At the rev-vdW-DF2 level, the band of the symmetric Ru-F stretch of F bonded to three Ru (one mode per cell) at the reacting site before the step F* + SiF3* → SiF4 (earlier: SiF4 dissociates at its bond to F) on bare Ru(0001) (1.0 nm² cell) shows an avg. bond length (stretching bonds) of 2.257 angstrom. According to rev-vdW-DF2, the band of the symmetric N-H stretch of weakly hydrogen-bonded NH2 bonded to Si (3 modes per cell) at the reacting site before the step N-H* + SiPh(OMe)3 → N-SiPh(OMe)2* + MeOH on β-Si3N4(0001) with 6.0 NH2 and 6.0 NH per nm² (1.5 nm² cell) has an avg. bond length (stretching bonds) of 1.021 angstrom. At the rev-vdW-DF2 level, the band of the C-C stretch of CH3 bonded to C (mixed with the N-C stretch of CH2 bonded to C and N; the lower in wavenumber of 2 such; 3 modes per cell) at the reacting site after the step Si-H* + Hf(NEtMe)4 → Si-Hf(NEtMe)3* + HNEtMe on Si(111) slab with a single H atom adsorbed on every top-layer atom (1.2 nm² cell) (remark: the product may have lower forms) shows an avg. bond length (stretching bonds) of 1.532 angstrom. According to rev-vdW-DF2, the band of the Si-O stretch of OH bonded to Si (mixed with the bend of OH bonded to Si; motion of the slab's own bonds; the lower in wavenumber of 2 such; 3 modes per cell) at the reacting site before the step O-H* + SiMe3(NMe2) → O-SiMe3* + HNMe2 on Si₀.₅Ge₀.₅(100) with OH at each dimer's Si site and H at its Ge site, arranged on alternate sides of the dimer row (1.2 nm² cell) (remark: one random arrangement of the alloy) has an avg. bond length (stretching bonds) of 1.677 angstrom. According to rev-vdW-DF2, the band of the antisymmetric O-H stretch of hydrogen-bonded OH2 bonded to La (one mode per cell) at the reacting site before the step La-O-H* + HfCl4 → La-O-HfCl3* + HCl (earlier: LaCp3 binds at O-H and loses Cp as CpH, then H2O replaces the grafted group's Cp with OH, releasing CpH (twice)) on alpha-cristobalite SiO₂ (101) surface carrying 4.9 × 10¹⁴ single silanols/cm² (1.6 nm² cell) (remark: other bonds also changed, which the equation doesn't show) has an avg. bond length (stretching bonds) of 0.982 angstrom. At the r²SCAN+rVV10 level, the band of the Ga-O stretch of OH bonded to Ga (one mode per cell) at the reacting site before the step O-SnMe3* + H2O → O-SnMe2(OH)* + CH4 (earlier: SnMe4 binds at O-H and loses Me as CH4) on InGaZnO₄ (amorphous, surface OH: 6.9 nm⁻²) (1.2 nm² cell) (remark: one small patch, and a learned potential made the glass) shows an avg. bond length (stretching bonds) of 1.829 angstrom and a k∥ (Cartesian, interatomic, along the bond) of 16.0 eV/Å². At the r²SCAN+rVV10 level, the band of the symmetric W-N stretch of N bonded to two C and two W (mixed with the torsion of CH3 bonded to N; one mode per cell) at the reacting site after the step SiMe3(NMe2) → SiMe3* + NMe2* on W(110), with half a layer of O in threefold hollows (2×1) (1.1 nm² cell) (remark: the product may have lower forms) shows an avg. bond length (stretching bonds) of 2.216 angstrom, a k∥ (Cartesian, interatomic, along the bond) of 4.8 eV/Å² and a relative contribution of the named vibration to the band of 25 %. At the GGA-PBEsol level, the band of the O-H stretch of weakly hydrogen-bonded OH bonded to three La (the lower in wavenumber of 2 such; one mode per cell) at the reacting site before the step O-HfCl3* + H2O → O-HfCl2(OH)* + HCl (earlier: HfCl4 binds at O-H and loses Cl as HCl) on hydroxyl-terminated hexagonal La₂O₃(0001) with a surface OH density of 10.0 nm⁻² (1.2 nm² cell) (remark: one of several forms of this termination) shows an avg. bond length (stretching bonds) of 0.984 angstrom. According to rev-vdW-DF2, the band of the Mo-O stretch of O bonded to Mo and Ti (the higher in wavenumber of 2 such; one mode per cell) at the reacting site after the step MoO2Cl2 → MoO2Cl* + Cl* on clean TiN(100) (1.2 nm² cell) (remark: the product may have lower forms) has an avg. bond length (stretching bonds) of 1.799 angstrom. According to r²SCAN+rVV10, the band of the Hf-Cl stretch of Cl bonded to Hf (one mode per cell) at the reacting site before the step O-H* + O-HfCl3* → (O)2HfCl2* + HCl (earlier: HfCl4 binds at O-H and loses Cl as HCl) on hydroxylated m-ZrO₂(1̄11) with 4.5 bridging OH/nm² (1.3 nm² cell) has an avg. bond length (stretching bonds) of 2.385 angstrom and a k∥ (Cartesian, interatomic, along the bond) of 10.6 eV/Å². At the rev-vdW-DF2 level, the band of the Ta-Cl stretch of Cl bonded to Ta (one mode per cell) at the reacting site after the step O-H* + TaCl5 → O-TaCl4* + HCl on hydroxylated (1̄11) face of monoclinic-phase HfO₂ with singly coordinated OH at 2.3 nm⁻² and bridging OH at 2.3 nm⁻² (1.3 nm² cell) (remark: the product may have lower forms) shows an avg. bond length (stretching bonds) of 2.332 angstrom. At the rev-vdW-DF2 level, the band of the C-H stretch of CH3 bonded to C (the lower in wavenumber of 2 such; one mode per cell) at the reacting site before the step Et* → CH2=CH2* + H* (earlier: Et is adsorbed alone) on uncovered (110) face of molybdenum (1.1 nm² cell) shows an avg. bond length (stretching bonds) of 1.165 angstrom. According to GGA-PBEsol, the band of the antisymmetric Hf-N stretch of N bonded to two C and Hf (mixed with the torsion of CH3 bonded to N; skeletal bend at N bonded to two C and Hf; 2 modes per cell) at the reacting site after the step C-H* + Hf(NMe2)4 → C-Hf(NMe2)3* + HNMe2 on diamond(111), with one H on each top C atom (0.9 nm² cell) (remark: the product may have lower forms) has an avg. bond length (stretching bonds) of 2.034 angstrom. According to rev-vdW-DF2, the band of the Ir-O stretch of O bonded to Ir and Ru (2 modes per cell) at the reacting site after the step RuO4 → RuO3* + O* on uncovered (111) face of iridium (1.0 nm² cell) (remark: the product may have lower forms) has an avg. bond length (stretching bonds) of 2.010 angstrom. According to r²SCAN+rVV10, the band of the O-H stretch of weakly hydrogen-bonded OH bonded to Al (one mode per cell) at the reacting site after the step O-H* + HfCl4 → O-HfCl3* + HCl on amorphous Al2O3 with 7.2 OH per nm² (1.1 nm² cell) (remark: one small patch, and a learned potential made the glass; other bonds also changed, which the equation doesn't show; the product may have lower forms) has an avg. bond length (stretching bonds) of 0.959 angstrom, a k∥ (Cartesian, interatomic, along the bond) of 51.0 eV/Å² and a hydrogen-bonded H···O separation of 2.32 angstrom. According to GGA-PBEsol, the band of the Au-Si stretch of Si bonded to Au and three C (mixed with the skeletal bend at Si bonded to Au and three C; one mode per cell) at the reacting site after the step SiMe3(NMe2) → SiMe3* + NMe2* on uncovered (111) face of gold (1.2 nm² cell) (remark: the real surface's full reconstruction is left out; the product may have lower forms) has an avg. bond length (stretching bonds) of 2.411 angstrom. According to rev-vdW-DF2, the band of the symmetric Mo-O stretch of O bonded to Ga and Mo (one mode per cell) at the reacting site after the step MoO2Cl2 → MoO2Cl* + Cl* on clean GaAs(110) (1.4 nm² cell) (remark: the product may have lower forms) has an avg. bond length (stretching bonds) of 1.742 angstrom. According to rev-vdW-DF2, the band of the Mo-O stretch of O bonded to Ge and Mo (one mode per cell) at the reacting site before the step MoO2Cl* → MoO2* + Cl* (earlier: MoO2Cl2 dissociates at its bond to Cl) on bare buckled-dimer Ge(100)-p(2×2) surface (1.3 nm² cell) has an avg. bond length (stretching bonds) of 1.844 angstrom.